First-principles data

formula; space group; case; functional; remark; ρλ along the c-axis [10⁻¹⁶ Ω m²]
LaIrGa3; I4mm; -; DFT-r2SCAN; -; 22.38
CuAl4Si; R-3m; on the lattice of PtAl4Si; DFT-r2SCAN; -; 18.89
TiHf4; R-3m; on the lattice of TiTa4; DFT-PBEsol; -; 6.013
SrZn2Al2; I4/mmm; on the lattice of LaZn2Al2; DFT-r2SCAN; -; 14.36
AgAuIn4; P4/mmm; -; DFT-PBEsol; -; 11.21
RhCu2Zn3; P4/mmm; -; DFT-r2SCAN; -; 10.26
Ti2Si; P4/nmm; -; DFT-PBEsol; -; 16.70
TiRuCoP2; I-4m2; on the lattice of ScRuCoP2; DFT-PBEsol; -; 8.872
HfTaGa; P4/nmm; -; DFT-r2SCAN; -; 21.71
BaAg2P2; I4/mmm; -; DFT-PBEsol; doubtful: two programs disagree under PBEsol; 35.88
SrCdSi; I-4m2; on the lattice of SrAgSi; DFT-PBEsol; -; 40.88
hexagonal magnesium diboride; -; -; DFT-PBEsol; -; 10.58